Calculated properties

[r2SCAN+D3(BJ)-ATM] intermetallic Ti5MoAu2 (space group P-4m2): density of states within about 0.2 eV of the Fermi level = 0.742 states/eV per atom
[r2SCAN+SOC] CrB-type YCo (space group Cmcm): density of states within about 0.2 eV of the Fermi level = 0.981 states/eV per atom, mean Fermi velocity = 1.767 10⁵ m/s